Computed values

Formula & Space group & Case & Functional & Remark & Result \\
\hline
SnPbZr2O6 & Pmm2 & under uniaxial strain of +1.5% in the [010] direction & DFT (PBE) & - & harmonic mean of the directional hole effective masses 0.602 m0; total energy per atom referenced to zero strain 1.385 meV per atom; longitudinal stress in uniaxial tension (+) or compression (−) 2.078 GPa \\
beta-Si3N4 & P63/m & - & optB88-vdW & - & harmonic mean of the directional hole effective masses 1.013 m0 \\
TaNO & C2/m & +1.6% uniaxial strain along [001] & DFT (PBE) & doubtful & harmonic mean of the directional hole effective masses 1.134 m0 \\
GeSn2N4 & Pm & - & r2SCAN meta-GGA & doubtful & harmonic mean of the directional hole effective masses 2.032 m0 \\
Cs6CdZnBr10 & I-42m & - & DFT (PBE) & doubtful & harmonic mean of the directional hole effective masses 2.756 m0 \\
MoS2 & - & 2D sheet, biaxial in-plane strain ε = +1.2% & DFT-LDA & - & harmonic mean of the directional hole effective masses 2.323 m0; total energy per atom referenced to zero strain 4.607 meV per atom; average in-plane stress σ_2D (+ tensile, − compressive) 2.118 N/m \\
La2ZnTiO6 & R-3 & (0001) plane strained biaxially by -3%, remaining dimensions unchanged & DFT (PBEsol) & - & harmonic mean of the directional hole effective masses 0.816 m0; total energy per atom referenced to zero strain 32.01 meV per atom; mean in-plane normal stress in the tension-positive convention -14.68 GPa \\
Ba3Ga3Si2TaO14 & P321 & - & DFT-LDA & - & harmonic mean of the directional hole effective masses 2.961 m0 \\
PbCaTi2O6 & Cmcm & - & DFT (PBE) & - & harmonic mean of the directional hole effective masses 0.534 m0 \\
PbSnO2 & - & sheet, +0.5% uniaxial strain in its plane, at right angles to a shortest lattice vector & MS2 & - & harmonic mean of the directional hole effective masses 3.889 m0 \\
RbZn2BO3H2 & R32 & lattice fixed to that of RbZn2BO3F2 & DFT (PBE) & doubtful: it relaxed to a cell whose proportions differ from the given one's by over 8% & harmonic mean of the directional hole effective masses 2.029 m0 \\
HfSn3S7Se & P3m1 & - & PBE+D3(BJ) & - & harmonic mean of the directional hole effective masses 0.518 m0 \\